{"formula": "Pd2RhIn3 intermetallic", "sg": "No. 164", "xc": "LDA", "N(E) within ~0.2 eV of EF [states/eV per atom]": 0.467}
{"formula": "D019 Ti3Ga", "xc": "PET-OMat-S (machine-learned potential)", "remark": "without LO-TO splitting", "top zone-centre optical mode [cm-1]": 270}
{"formula": "ruthenium telluride (RuTe5)", "sg": "No. 65", "case": "P = 1.5 GPa", "xc": "rVV10", "average volume per atom [Å³/atom]": 29}
{"formula": "potassium gold oxide (KAuO2)", "sg": "No. 63", "xc": "revTPSS", "calculated band gap Eg [eV]": 1.7}
{"formula": "magnesium hafnium nitride (MgHfN2)", "sg": "No. 141", "xc": "r²SCAN", "average volume per atom [Å³/atom]": 11}
{"formula": "Al3AsSb2", "sg": "P3m1", "xc": "GGA-PBEsol", "calculated minimum direct energy gap [eV]": 0.385}
{"formula": "TiNb2Sn intermetallic", "sg": "No. 131", "xc": "r2SCAN+D3(BJ)-ATM+SOC", "N(E) within ~0.2 eV of EF [states/eV per atom]": 1.488}
{"formula": "magnesium cadmium zinc oxide (MgCd2ZnO4)", "sg": "No. 38", "xc": "PET-OMat-S (machine-learned potential)", "VRH shear modulus G [GPa]": 31.37, "E_VRH [GPa]": 85.56, "νH": 0.364, "vL (polycrystal) [km s⁻¹]": 5.200, "vt (polycrystal) [km s⁻¹]": 2.407, "Debye temperature ΘD from the average sound velocity [K]": 331.0}
{"formula": "Hf4RhIn intermetallic", "sg": "No. 123", "case": "(001)-plane biaxial strain: +2.4%", "xc": "GGA-PBEsol", "average volume per atom [Å³/atom]": 20}
{"formula": "TiNb2CoIr2Al6", "sg": "Cmmm", "xc": "SevenNet-l3i5 (machine-learned potential)", "remark": "doubtful: it relaxed to a cell whose proportions differ from the given one's by over 8%", "maximum zone-centre phonon frequency ω_max of the modelled cell [cm-1]": 375.1, "ΔH_mix relative to Ti3CoIr2Al6 (Cmmm) and Nb3CoIr2Al6 (Cmmm) [meV per atom]": -5.114}
{"formula": "manganese palladium germanide (Mn4Pd4Ge)", "sg": "No. 139", "xc": "WC", "remark": "not the ground state", "N(E) within ~0.2 eV of EF [states/eV per atom]": 0.745, "spin polarization P close to the Fermi level [%]": -46.26, "maximum local spin moment [μB]": 3.751}
{"formula": "scandium indium aluminum nitride (ScInAl2N4)", "sg": "No. 160", "case": "(0001)-plane biaxial strain: +1%", "xc": "GAM", "calculated minimum direct energy gap [eV]": 2.018}